Calculated properties

Crystal	Symmetry	Case	expt.	Functional	Remark	E_f [eV/atom]
MgAu2SnSe4	C2/m	-	-	MS2	doubtful: it includes the strain energy of another functional's geometry	-0.31
In₂Sr₄PN	Amm2	-	-	r²SCAN	-	-0.70
InGa4P3As2	R3m	-	-	MACE-MPA-0+D3(BJ) (machine-learned potential)	-	-0.32
Pt2BeGe	Fm-3m	-	-	PBEsol	-	-0.33
Pb₂Si₃C₃Sn₂	R3m	-	-	r²SCAN	-	0.35
Pt₂Si₃	P6₃/mmc	-	-	PBE	-	-0.52
Hg₄TeSeS₂	Cm	-	-	PBEsol	-	-0.15
Ga₆CuIr	P6̄m2	-	-	PBEsol	-	-0.10
SiSSe	P3m1	-	-	LDA	-	-0.52
wurtzite InN	-	-	formation enthalpy -21 kJ/mol, or -0.109 eV/atom (wurtzite, 298 K)	PBEsol	-	-0.03
Bi₂NbTa	Imm2	-	-	LDA	-	0.37
Zr3SnO8	R-3	-	-	PW91	doubtful: it includes the strain energy of another functional's geometry	-2.91
TiZrHfSe₆	-	atomically thin sheet	-	MACE-MPA-0 (machine-learned potential)	-	-1.26
Cu₂NCl	C2	-	-	r²SCAN+D3(BJ)	doubtful: it includes the strain energy of another functional's geometry	0.23
Ti₂Sr₂P₂OF₂	I4/mmm	-	-	PBEsol	-	-2.48
CuSc₂NaO₄	C2/m	-	-	SevenNet-0 (machine-learned potential)	-	-2.56
VSeTe	P3̄m1	-	-	LDA	doubtful: it includes the strain energy of another functional's geometry	-0.51
BiGa2AlP4	Pm	-	-	PBE	-	-0.19
CsTlTiBr6	P3m1	-	-	PET-MAD-S 1.6 (machine-learned potential)	-	-1.61
SnPbSSe	Pmm2	-	-	LDA	doubtful	-0.49
CoPtSi	F4̄3m	-	-	PBEsol	-	-0.54
ScLaB₂O₆	R3̄	-	-	r²SCAN	-	-3.34
SnZrSr₂O₆	I4/m	-	-	PBEsol	doubtful: it includes the strain energy of another functional's geometry	-2.86
SiGe	P6₃/mmc	-	-	r²SCAN	doubtful: it includes the strain energy of another functional's geometry	0.47